Calculated properties

crystal	symmetry	system	theory	remark	defect formation energy [eV]
TiWP2	P-3m1, #164	neutral missing Ti atom (V(Ti)), 36-atom cell, from the pure elements	BEEF-vdW	-	3.2
Ge3Sb2SeTe5	Cm	neutral Te vacancy (site 5 of 5), 33-atom cell, from the pure elements	rVV10	-	2.0
titanium trialuminide	R-3m, #166	neutral missing Ti atom (V(Ti)), 36-atom cell, Ti-rich	HSE06 hybrid DFT	doubtful: it includes the strain energy of another functional's geometry	2.6
Fe5Pt2Ni	Pbam	neutral Fe vacancy (site 3 of 3), 32-atom cell, from the pure elements	DFT (PBEsol)	-	1.8
ZrBi	P213, #198	neutral Bi on the Zr site (Bi(Zr)), 32-atom cell, Zr-rich	DFT (PBEsol)	-	3.2
sodium orthotitanate	P-1, #2	neutral interstitial H atom (H(i)), 36-atom cell, from the pure elements	r2SCAN meta-GGA	-	1.9
Hf4Ir3Cu	Pmm2, #25	neutral missing Ir atom (V(Ir)) (site 1 of 3), 32-atom cell, from the pure elements	DFT (PBEsol)	-	2.7
Y8GaTe4S3	R-3m, #166	neutral interstitial N atom (N(i)), 32-atom cell, from the pure elements	r2SCAN meta-GGA	-	-1.1